{"formula": "NiSnP", "sg": "P21/c", "xc": "r²SCAN", "E_f [eV/atom]": -0.29}
{"formula": "Ru5PdAl6", "sg": "Immm", "xc": "r²SCAN", "E_f [eV/atom]": -0.80}
{"formula": "ferrosilite (iron(II) metasilicate)", "sg": "Pbca", "xc": "r²SCAN+U", "E_f [eV/atom]": -2.48, "measured": "formation enthalpy -1195 kJ/mol, or -2.477 eV/atom (orthorhombic)"}
{"formula": "Ag2PbSiS4", "sg": "I222", "xc": "r²SCAN", "E_f [eV/atom]": -0.53}